{"compound": "Cl adsorbed on clean ZrN(100), coverage 1.2 nm⁻²", "system": "0.84 nm² surface cell", "method": "r²SCAN+rVV10", "number of broken back bonds per cell": 0}
{"compound": "cubic platinum dialuminide", "space_group": "Fm-3m", "system": "vacancy-assisted Os migration, Al-site substitutional–vacancy pair, vacancy also on the Al site", "method": "r2SCAN", "remark": "not checked against measurements", "solute–vacancy binding enthalpy at 0 K (positive when the pair is bound) [eV]": 0.98}
{"compound": "amorphous In-Ga-O with In:Ga = 2:1", "system": "In atom (bonded to 6 O at 2.08 to 2.41 Å), undefected host, quenched structure no. 7", "method": "LAK on r²SCAN geometries", "remark": "such values missed their lab check, which had only other elements; a learned potential made the glass", "¹¹⁵In C_Q [MHz]": -221}
{"compound": "S on Se's site beside a vacancy of Se in the same plane in free-standing monolayer 2H-WSe2", "method": "HSE06", "remark": "such sites, shapes and spins missed their lab check", "μ_spin, net, at charge 0 [μ_B]": 0.0, "shortest S–W interatomic distance at charge 0 [Å]": 2.38, "QB(S) at q = 0 [e]": -0.81, "μ_spin, net, at charge -1 [μ_B]": 1, "shortest S–W interatomic distance at charge -1 [Å]": 2.38, "QB(S) at q = -1 [e]": -0.81}
{"compound": "tetragonal molybdenum disilicide", "space_group": "I4/mmm", "system": "F diffusing interstitially, easiest diffusion direction, lying in (001)", "method": "r²SCAN+rVV10 + harmonic transition-state theory on rescaled r²SCAN geometries and vibrations", "remark": "not checked against measurements; most of the impurity would be trapped at vacancies, so a measured diffusivity would be lower", "log10 of the diffusion coefficient in m²/s at 100 °C": -13.5, "log10 of the diffusion coefficient in m²/s at 400 °C": -10.4, "log10 of the diffusion coefficient in m²/s at 800 °C": -9.0, "activation energy for diffusion from the Arrhenius slope at 400 °C [eV]": 0.52, "log₁₀ of the diffusivity prefactor in m²/s at 400 °C": -6.5}
{"compound": "Ru(CO)5(a) → Ru(CO)4(a) + CO(a) on Al-terminated RuAl(100) with 3.1 adsorbed CH3CH(CH2)CH3 per nm²", "system": "surface cell area 1.61 nm²", "method": "RPBE//rev-vdW-DF2", "remark": "the reactant is unbound in this method, so this means little", "activation energy from the adsorbed reactant [eV]": 0.84}
{"compound": "Si(111), with one H on each top Si atom", "system": "etch step (*Si)GeH2(OH) + H(g) → *Si• + GeH3(OH)(g) (H• breaking the last Ge-Si back bond, from the Ge side), 1.15 nm² cell", "method": "transition-state theory on HSE06-D3(BJ)//r²SCAN+rVV10 with a ωB97M-V cluster correction", "remark": "r2SCAN+rVV10 missed its lab check on barriers; a lower path may exist; for an etchant aimed at that atom, though a free one may go elsewhere; semilocal DFT tends to lower or remove radicals' barriers", "log10(r/s⁻¹) for barrier crossing per vacant site from the gas at 1 Torr and 25 °C": 0.5, "log10(r/s⁻¹) for barrier crossing per vacant site from the gas at 1 Torr and 250 °C": 2.6, "log10(r/s⁻¹) for barrier crossing per vacant site from the gas at 1 Torr and 600 °C": 3.7}
{"compound": "reaction Si2Cl6* → 2 SiCl3* on Si-terminated C54-TiSi2(111) precovered with 5.1 I per nm²", "system": "surface cell area 1.36 nm²", "method": "RPBE//rev-vdW-DF2", "remark": "the surface itself rearranges; the barrier may be too low, as DFT didn't follow the whole path; the reactant is unbound in this method, so this means little", "activation energy from the adsorbed reactant [eV]": 3.44}
{"compound": "amorphous In-Zn oxide (In:Zn = 2:1)", "system": "O atom (neighbours In at 2.07 Å (which has 5 O), In at 2.13 Å (5 O), In at 2.15 Å (6 O)), defect-free, quenched sample 3, 1 eV broadening, energy scale calibrated to ZnO's measured peak", "method": "LAK with a full core hole on r²SCAN geometries", "remark": "not checked against measurements; a learned potential made the glass", "O K-edge σ_abs at peak 1 of 3 [Mb]": 1.18, "σ_peak (O K-edge, 2nd of 3 peaks) [Mb]": 0.81, "maximum cross-section of the 3rd of 3 peaks in the O K-edge absorption spectrum [Mb]": 0.48}
{"compound": "interstitial H near the interface of SiO2 on Si0.75Ge0.25(001) strained to Si", "system": "1.0 Å into the amorphous SiO2 from interface 2, bonded to 1 O at charge +1, bonded to 1 Si at charge -1", "method": "TASK", "remark": "one site in one model; the same calculation in HSE06 missed its lab check", "thermodynamic charge-state transition energy (+1/-1) from the valence band top of Si0.75Ge0.25 [eV]": 0.29}
{"compound": "hexagonal Ti2AlN", "space_group": "P63/mmc", "system": "F diffusing interstitially", "method": "r2SCAN", "remark": "not checked against measurements", "diffusion barrier in the (001) plane without zero-point correction [eV]": 1.19, "migration energy Em within the (001) plane including zero-point energy [eV]": 1.18}
{"compound": "amorphous In-Ga-Zn oxide (In:Ga:Zn = 1:4:1)", "system": "In atom (bonded to 5 O at 2.04 to 2.51 Å), defect-free, quenched sample 3", "method": "LAK on r²SCAN geometries", "remark": "such values missed their lab check, which had only other elements; a learned potential made the glass", "¹¹⁵In C_Q [MHz]": -291}